{"compound": "inverse trirutile Cr2MoO6", "method": "r²SCAN", "V/N [Å^3/atom]": 10.2}
{"compound": "K3AgCl6", "space_group": "P2_1/c, No. 14", "method": "HSEsol", "magnetic moment per atom [Bohr magnetons per atom]": 0.00}